Simulation summary

## ordered BaSe0.25Te0.75 (Cmmm, No. 65)
LDA results
hole mass (harmonic mean over directions): 0.431 m_e

## CaTl2I4 (C2/m)
r2SCAN results
hole mass (harmonic mean over directions): 0.523 m_e

## CaAg2SiSe4 (I222, No. 23)
TASK results
hole mass (harmonic mean over directions): 0.354 m_e

## BaSrPbV2O8 (R3m, No. 160)
GAM results
remark: doubtful
hole mass (harmonic mean over directions): 2.775 m_e

## Pt3SeS5 (Cm), sheet, 1 layer
r²SCAN+D3(BJ) results
hole mass (harmonic mean over directions): 1.381 m_e

## ordered GeS0.5Se0.5 (Pmc2_1, No. 26), nanosheet, 3-layer slab
SCAN results
hole mass (harmonic mean over directions): 0.435 m_e

## Cu2MgZnP4O14 (C2)
r2SCAN results
hole mass (harmonic mean over directions): 2.032 m_e

## MgPb3S2Se2 (R-3m, No. 166)
r2SCAN results
hole mass (harmonic mean over directions): 0.214 m_e